- ScHfOs2 (Fm-3m): DFT-r2SCAN average volume per atom 16.7 Å³/atom
- Hg1 N5 Si2 Ti2 (P-3m1, no. 164): r2SCAN+rVV10 density ρ 6.10 g/cm3, cohesive energy per atom 5.79 eV/atom, DOS at the Fermi level 0.149 per eV per atom
- O4 Se1 Te1 (P21, no. 4): HSE06+D3 formation enthalpy -0.81 eV/atom
- NaSnAs (P63mc): r2SCAN+rVV10 (remark: without LO-TO splitting) top zone-centre optical mode 228 cm^-1